Compound & Symmetry & Case & Theory & Remark & Result \\
\hline
4H-SiC & P63mc & vacancy of C next to a vacancy of C, on the quasi-cubic site of C and the quasi-cubic site of C, net spin 1 μB at charge +1 and 0 μB at charge 0 & r2SCAN & such values missed their lab check & emission FWHM at 0 K for electron capture in charge state +1 0.38 eV; 0 K emission peak width (FWHM) for capture of a VBM hole by the 0 charge state 0.37 eV \\
Si-I & - & magnesium in an interstitial position, N↑ − N↓ equivalent to 0 μB at q = +2 and 1 μB at q = +1 & DD-r2SCAN & depends on the cell's size; such values missed their lab check & emission FWHM at 0 K for electron capture in charge state +2 0.03 eV; 0 K emission peak width (FWHM) for capture of a VBM hole by the +1 charge state 0.03 eV \\
monoclinic HfO2 & P21/c & vacancy of O, on the O site with 4 Hf neighbours at a mean 2.20 Å, net spin 1 μB at charge +1 and 0 μB at charge 0, in a metastable form at charge +1 & HSE06 & such values missed their lab check & emission FWHM at 0 K for electron capture in charge state +1 0.48 eV \\
C & Fd$\bar{3}$m, No. 227 & single vacancy, N↑ − N↓ equivalent to 3 μB at q = -1 and 2 μB at q = -2 & r2SCAN & such values missed their lab check & 0 K emission peak width (FWHM) for capture of a VBM hole by the -2 charge state 0.22 eV \\
quartz (SiO$_2$) & P3$_2$21, No. 154 & complex of hydrogen in an interstitial position and arsenic at the silicon position, total magnetic moment 1 μB for q = +1 and 0 μB for q = 0, metastable configuration at q = 0 & DD-r2SCAN & one charge is never the lowest (negative U); such values missed their lab check & emission FWHM at 0 K for electron capture in charge state +1 0.68 eV; 0 K emission peak width (FWHM) for capture of a VBM hole by the 0 charge state 0.58 eV \\
monoclinic ZrO$_2$ & P2$_1$/c, No. 14 & osmium at the zirconium position, N↑ − N↓ equivalent to 2 μB at q = 0 and 1 μB at q = -1 & HSE06 & such values missed their lab check & emission FWHM at 0 K for electron capture in charge state 0 0.52 eV \\
cubic InP & F$\bar{4}$3m, No. 216 & gold at the indium position, N↑ − N↓ equivalent to 2 μB at q = 0 and 1 μB at q = -1 & HSE06 & the spin is unsure; such values missed their lab check & emission FWHM at 0 K for electron capture in charge state 0 0.11 eV; 0 K emission peak width (FWHM) for capture of a VBM hole by the -1 charge state 0.11 eV \\
wurtzite GaN & - & hydrogen in an interstitial position, N↑ − N↓ equivalent to 1 μB at q = 0 and 0 μB at q = -1 & DD-r2SCAN & one charge is never the lowest (negative U); such values missed their lab check & 0 K emission peak width (FWHM) for capture of a VBM hole by the -1 charge state 0.45 eV \\